compound & case & method & remark & result \\
\hline
the reaction SiH4* → SiH3* + H* on Si-terminated C54-TiSi2(111) precovered with 3.7 N(CH3)2 per nm² & 1.36 nm² cell & harmonic transition-state theory on rev-vdW-DF2 & this method missed its lab check on clean surfaces' barriers; the barrier may be far too high, as the top wasn't joined to the reactant; no saddle, as the path falls straight to the products & log10 of the backward rate constant in s⁻¹ (300 °C, per site at unit coverages) 5.8; log10 of the reaction probability per collision from the gas (300 °C, if the layer doesn't block it) -5.6 \\
SiClN(CH3)2* dissociation into N(CH3)2* and SiCl* on the Ni/Si-terminated NiSi(111) surface & - & harmonic transition-state theory on rev-vdW-DF2 & this method missed its lab check on barriers; the saddle has no imaginary mode on a rigid slab; the barrier may be too low, as DFT didn't follow the whole path & log10 of the backward rate constant in s⁻¹ (300 °C, per site at unit coverages) 5.0 \\
the reaction SiI2N(CH3)2* → SiIN(CH3)2* + I* on Si-terminated TaSi2(10-12) & - & harmonic transition-state theory on RPBE//rev-vdW-DF2 & the surface itself rearranges & log10 of the backward rate constant in s⁻¹ (300 °C, per site at unit coverages) 5.8 \\
surface reaction SiH(CH3)3_ads → Si(CH3)3_ads + H_ads on single-crystal W(110) & - & harmonic transition-state theory on optB88-vdW//rev-vdW-DF2 & the same calculation in rev-vdW-DF2 missed its lab check on barriers; it probably has a faster way to split; no saddle was found on the path; a reactant or product has no intact minimum & log10 of the backward rate constant in s⁻¹ (300 °C, per site at unit coverages) 7.4 \\
the reaction SiH4* + Cl* → SiH3* + HCl* on Si/Ti-terminated Ti5Si3(0001) & - & harmonic transition-state theory on RPBE//rev-vdW-DF2 & the program warned about an electronic state & log10 of the backward rate constant in s⁻¹ (300 °C, per site at unit coverages) 8.5 \\
MoF5* + Si* -> MoF4* + SiF* step on the Si-terminated tetragonal MoSi2(112) slab & - & harmonic transition-state theory on rev-vdW-DF2 & this method missed its lab check on barriers; the surface itself rearranges; further bonds break past the saddle & log10 of the backward rate constant in s⁻¹ (300 °C, per site at unit coverages) 5.2 \\
cleavage of adsorbed Si2H6 into 2 surface-bound SiH3 fragments on the silicon-terminated (011) surface of PtSi (unit cell with b < a < c) & - & harmonic transition-state theory on RPBE//rev-vdW-DF2 & - & log10 of the backward rate constant in s⁻¹ (300 °C, per site at unit coverages) -6.8; log10 of the reaction probability per collision from the gas (300 °C) -11.3 \\
the reaction BHOC(CH3)(CHC(CH3)(O))* → acac* + BH* on Rh(211) & acac: acetylacetonate & harmonic transition-state theory on optB88-vdW//rev-vdW-DF2 & the same calculation in rev-vdW-DF2 missed its lab check on barriers; further bonds break past the saddle & log10 of the backward rate constant in s⁻¹ (300 °C, per site at unit coverages) 6.7 \\
H transfer from CH3CH2OH* to hfac* to form Hhfac* and CH3CH2O* on the Ru(0001) surface & Hhfac: hexafluoroacetylacetone (enol), hfac: hexafluoroacetylacetonate & harmonic transition-state theory on RPBE//rev-vdW-DF2 & no saddle was found on the path & log10 of the backward rate constant in s⁻¹ (300 °C, per site at unit coverages) 9.6 \\
dissociation of adsorbed MoBr4 into adsorbed MoBr3 and Br on Br-precovered Mo(110) (5.3 Br atoms per nm²) & in-plane cell area 1.12 nm² & harmonic transition-state theory on RPBE//rev-vdW-DF2 & the layer rearranges into a higher form than its reference, and a lower one may exist; the barrier may be too high, as the path starts above the reactants' lowest state; no saddle, and the path may rise further & log10 of the backward rate constant in s⁻¹ (300 °C, per site at unit coverages) 0.3 \\
reaction H2O* + I* → HI* + OH* on Si-terminated tetragonal WSi2(112) & - & harmonic transition-state theory on RPBE//rev-vdW-DF2 & - & log10 of the backward rate constant in s⁻¹ (300 °C, per site at unit coverages) 12.0 \\
the reaction Ta(NH2)F5* → TaF5* + NH2* on N-terminated ε-TaN(10-11) & - & harmonic transition-state theory on optB88-vdW//rev-vdW-DF2 & the same calculation in rev-vdW-DF2 missed its lab check on barriers; the barrier may be far too high, as the path may not begin at the reactant's lowest pose & log10 of the backward rate constant in s⁻¹ (300 °C, per site at unit coverages) -5.4 \\
surface reaction CH3CH2I_ads → CH3CHI_ads + H_ads on single-crystal Cu(111) & - & harmonic transition-state theory on RPBE//rev-vdW-DF2 & - & log10 of the backward rate constant in s⁻¹ (300 °C, per site at unit coverages) 6.1; log10 of the reaction probability per collision from the gas (300 °C) -19.7 \\
decomposition of surface-bound Ti(C2H4)Br3 to surface-bound TiBr3 and C2H4 on aluminum-terminated Al3Ti(110) & - & harmonic transition-state theory on RPBE//rev-vdW-DF2 & the program warned about an electronic state & log10 of the backward rate constant in s⁻¹ (300 °C, per site at unit coverages) 11.4 \\
surface reaction Al(N(CH3)2)2(ads) + NiCl2(ads) → Al(N(CH3)2)2Cl(ads) + NiCl(ads) on Al/Ni-terminated NiAl(110) & - & harmonic transition-state theory on rev-vdW-DF2 & this method missed its lab check on barriers & log10 of the backward rate constant in s⁻¹ (300 °C, per site at unit coverages) 9.0 \\
CoH(PF3)3* dissociation into CoH(PF3)2* and PF3* on the Al/Co-terminated CoAl(110) surface & - & harmonic transition-state theory on optB88-vdW//rev-vdW-DF2 & the same calculation in rev-vdW-DF2 missed its lab check on barriers; a lower path, on which other bonds change too, may exist; a reactant or product has no intact minimum & log10 of the backward rate constant in s⁻¹ (300 °C, per site at unit coverages) 2.3 \\
the reaction SiH2Cl2* → SiHCl2* + H* on Si-terminated ZrSi2(021) (axes c < a < b) & - & harmonic transition-state theory on RPBE//rev-vdW-DF2 & - & log10 of the backward rate constant in s⁻¹ (300 °C, per site at unit coverages) 2.4; log10 of the reaction probability per collision from the gas (300 °C) -7.1 \\
H scission step SiH3OC(CF3)(CHC(CF3)(O))* → SiH2OC(CF3)(CHC(CF3)(O))* + H* on the (211) facet of Ir & - & harmonic transition-state theory on optB88-vdW//rev-vdW-DF2 & the same calculation in rev-vdW-DF2 missed its lab check on barriers; a pose with a barely broken bond is lower; it probably has a faster way to split; the saddle is mainly another motion than the bond's breaking & log10 of the backward rate constant in s⁻¹ (300 °C, per site at unit coverages) -2.1 \\
decomposition of adsorbed Al(Me-amd)I to adsorbed AlI and adsorbed Me-amd on RhAl(110) terminated by both Al and Rh & Me-amd: N,N'-dimethylacetamidinate & harmonic transition-state theory on r2SCAN+rVV10//rev-vdW-DF2 & the same calculation in rev-vdW-DF2 missed its lab check on barriers; DFT didn't follow the whole path & log10 of the backward rate constant in s⁻¹ (300 °C, per site at unit coverages) 10.9 \\
surface reaction SiHCl3(ads) → SiCl3(ads) + H(ads) on Co/Si-terminated CoSi(100) initially covered with 7.7 O adatoms per nm² & in-plane cell area 1.17 nm² & harmonic transition-state theory on r2SCAN+rVV10//rev-vdW-DF2 & the same calculation in rev-vdW-DF2 missed its lab check on clean surfaces' barriers; the surface itself rearranges; the energy of spin polarization is rev-vdW-DF2's; the layer rearranges into a lower form than its reference; an adsorbed state may be short-lived; the layer has a lower arrangement that the search missed; counts from the reactant's rearranged layer; the barrier may be too low, as DFT didn't follow the whole path; the slab's lower magnetic state isn't used & log10 of the backward rate constant in s⁻¹ (300 °C, per site at unit coverages) -3.3 \\
dissociation of Al(CH3CH(CH2)CH3)3F* into Al(CH3CH(CH2)CH3)3* and F* on Al/Ir-terminated IrAl(110) & - & harmonic transition-state theory on rev-vdW-DF2 & this method missed its lab check on barriers; the barrier may be far too high, as the path may not begin at the reactant's lowest pose & log10 of the backward rate constant in s⁻¹ (300 °C, per site at unit coverages) 8.2 \\
fragmentation of adsorbed Al(CH3CH(CH2)CH3)3 into surface-bound Al(CH3CH(CH2)CH3)2 and CH3CH(CH2)CH3 species on the (111) face of Al3Sc terminated by aluminum and scandium & - & harmonic transition-state theory on RPBE//rev-vdW-DF2 & - & log10 of the backward rate constant in s⁻¹ (300 °C, per site at unit coverages) 4.2; log10 of the reaction probability per collision from the gas (300 °C) -13.6 \\
reaction of Al(N(CH3)2)3* with RuCl4* to form Al(N(CH3)2)3Cl* and RuCl3* on Al-terminated RuAl(100) & - & harmonic transition-state theory on optB88-vdW//rev-vdW-DF2 & the same calculation in rev-vdW-DF2 missed its lab check on barriers; a bond is so stretched that an adsorbate may be little more than its pieces; the barrier may be too low, as DFT didn't follow the whole path; only an estimate, as no saddle converged & log10 of the backward rate constant in s⁻¹ (300 °C, per site at unit coverages) 7.8 \\
elementary step NbI2* + * → NbI* + I* on NbSi2(10-12) with Si termination & - & harmonic transition-state theory on RPBE//rev-vdW-DF2 & - & log10 of the backward rate constant in s⁻¹ (300 °C, per site at unit coverages) 9.5 \\
decomposition of surface-bound Ta(CH3)3Cl2 to surface-bound Ta(CH3)2Cl2 and CH3 on aluminum-terminated Al3Ta(110) & - & harmonic transition-state theory on optB88-vdW//rev-vdW-DF2 & the same calculation in rev-vdW-DF2 missed its lab check on barriers; DFT didn't follow the whole path & log10 of the backward rate constant in s⁻¹ (300 °C, per site at unit coverages) -6.4; log10 of the reaction probability per collision from the gas (300 °C) -4.1 \\
SiClI2* ⟶ SiI2* + Cl* at the Si-terminated (011) facet of RhSi (MnP structure type, lattice constants b < a < c) & - & harmonic transition-state theory on RPBE//rev-vdW-DF2 & a reactant or product has no intact minimum & log10 of the backward rate constant in s⁻¹ (300 °C, per site at unit coverages) 5.8 \\
reaction of adsorbed Al(C2H5)2 with adsorbed TiI4 to give adsorbed Al(C2H5)2I and adsorbed TiI3 on Al-terminated γ-TiAl(110) & - & harmonic transition-state theory on r2SCAN+rVV10//rev-vdW-DF2 & the same calculation in rev-vdW-DF2 missed its lab check on barriers; the saddle has no imaginary mode on a rigid slab; the energy of spin polarization is rev-vdW-DF2's; the program warned about an electronic state; close to its periodic image, so may depend on the cell's size; the slab's lower magnetic state isn't used; a reactant or product has no intact minimum & log10 of the backward rate constant in s⁻¹ (300 °C, per site at unit coverages) 12.6 \\
the reaction Al(CH3CH(CH2)CH3)3* + CuI* → Al(CH3CH(CH2)CH3)3I* + Cu* on Al-terminated θ-CuAl2(001) & - & harmonic transition-state theory on rev-vdW-DF2 & this method missed its lab check on barriers; the surface itself rearranges; only an estimate, as no saddle converged; further bonds break past the saddle & log10 of the backward rate constant in s⁻¹ (300 °C, per site at unit coverages) 0.7 \\